DFT results

According to DD-r2SCAN, a pair made of carbon on the silicon site and a chlorine atom occupying a carbon lattice site in 4H-SiC (C on h and Si on k, m = 1 μB at charge +2, m = 0 μB at charge +1, q = +2 in a metastable configuration) (remark: such values missed their lab check) has a PL FWHM (0 K, electron capture, initial charge +2) of 0.35 eV and a free-to-bound emission linewidth at 0 K (hole capture in charge state +1) of 0.60 eV. At the DD-r2SCAN level, a pair made of a gallium atom occupying a hafnium lattice site and an oxygen vacancy in ordered Hf0.5Zr0.5O2 (space group Pc, no. 7) (on the O sublattice with 2 Hf and 1 Zr neighbours, average bond length 2.11 Å, total magnetization 0 μB for q = +1 and 1 μB for q = 0, in a metastable structure at q = +1) (remark: one charge is never the lowest (negative U); such values missed their lab check) shows a PL FWHM (0 K, electron capture, initial charge +1) of 0.46 eV. At the HSE06 level, a pair made of a nitrogen atom occupying an oxygen lattice site and an oxygen vacancy in α-Al2O3 (space group R-3c, no. 167) (net magnetization 1 μB (q = +2), 0 μB (q = +1), metastable geometry for q = +1) (remark: such values missed their lab check) shows a PL FWHM (0 K, electron capture, initial charge +2) of 0.79 eV. According to DD-r2SCAN, an iridium atom occupying a zirconium lattice site in monoclinic ZrO2 (net spin moment: 1 μB for charge 0, 0 μB for charge -1) (remark: such values missed their lab check) has a PL FWHM (0 K, electron capture, initial charge 0) of 0.52 eV.